Simulation summary

Task: estimate the r²SCAN result for LuIrAl in P-62m.
Answer: average DOS within approximately ±0.2 eV of the Fermi level 0.559 states/eV per atom

Q: What does r²SCAN give for CuAu₅In₂ in Pmm2?
A: The longest In bond length in the first coordination shell is 3.028 angstrom.

Q: What does r²SCAN give for Ga₂Al₅As₂Sb₅ in R3m?
A: The formation energy per atom is -0.31 eV/atom.

Task: estimate the HSE result for Fr₂CuF₅ in P4/mmm (remark: doubtful).
Answer: theoretical band gap Eg 2.07 eV

Q: What does GGA-PBEsol give for Nd₂CoO₄ in I4/mmm (remark: doubtful)?
A: The total magnetic moment per atom is 1.03 μB/atom.

Q: What does rev-vdW-DF2 give for Mg₂SO₄ in P2/c?
A: The directionally averaged hole effective mass (harmonic mean) is 0.534 m₀.

Q: What does HSE give for MnSb4Se7 in C2/m (spins up-up-down)?
A: The maximum local spin moment is 4.484 Bohr magnetons.

Q: What does HSE give for Cr₅Al₂CN₂ in R3̄m (spin-polarized, FM)?
A: The average DOS within approximately ±0.4 eV of the Fermi level is 0.208 states/eV per atom, the spin polarization near the Fermi level is -41.39 % and the maximum local spin moment is 2.489 Bohr magnetons.

Task: estimate the DFT-LDA result for Se₂S in P2₁ (at 4 gigapascals).
Answer: CBM effective mass 0.27 m₀

Q: What does GGA-PBEsol give for Pb₄SnS₄Te in I4mm (+1% strain applied along the [100] axis)?
A: The CBM effective mass is 0.17 m₀.

Task: estimate the GGA-PBEsol result for Na₂AlBSe₄ in I4̄.
Answer: directionally averaged hole effective mass (harmonic mean) 0.470 m₀

Task: estimate the PBEsol+DMFT result for PtCo₂Ni₉ in P4/mmm (at 4 gigapascals).
Answer: largest screened d-shell local moment in the paramagnetic phase 1.418 Bohr magnetons, largest unscreened (instantaneous) d-shell local moment 1.798 Bohr magnetons and mass enhancement factor 2.784